Q: What does DFT (r2SCAN) give for CaMgAu in I4/mmm?
A: The reflectance dip wavelength is 700 nm and the dip reflectivity R_dip is 74 %.